With HSE06, we obtain for B_N in boron nitride (#216) (charge -1, spin 1/2, about C3v symmetry, nucleus: B with 3 N at 1.57 to 1.59 Å and 1 B at 1.60 Å, 1.6 Å from the atom with the most spin, mean of 3 alike) a ¹¹B nuclear quadrupole coupling eQV_zz/h of -2.64 MHz, a η of 0.11, a Voronoi atomic spin population ρ of 0.025 electrons, a s-orbital spin population in the atom's PAW sphere of 0.002 electrons and a PAW-sphere p spin population of the atom of 0.010 electrons.